Calculated properties

alpha-iron, -2.4% [001] uniaxial strain by PBE → net magnetic moment μ 2.08 μ_B/atom [experimental value: unstrained Fe (Im-3m): saturation moment per atom 2.2 μB (bulk)]
RhCu (P-6m2) by SCAN (remark: doubtful) → net magnetic moment μ 0.24 μ_B/atom